DFT (LDA) gives the neutral O interstitial in rhombohedral CdZn₆Se₇ in R3m (42-atom cell, from the pure elements) (remark: doubtful: it includes the strain energy of another functional's geometry) a formation energy of -0.25 eV.

hybrid DFT (HSE06) predicts that a neutral Ge-on-Si antisite (site 2 of 5) in W3MoGeSi7 in Imm2 (36-atom cell, from the pure elements) (remark: doubtful: it includes the strain energy of another functional's geometry) has a formation energy of 0.72 eV.

r2SCAN+SOC gives In5Se6 in C2/m a density of states within about 0.4 eV of the Fermi level of 0.229 states/eV per atom.

hybrid DFT (HSE06) predicts that trigonal Ta₂Nb₂CN in P3m1 (remark: doubtful: it includes the strain energy of another functional's geometry) has a formation energy of -0.83 eV/atom.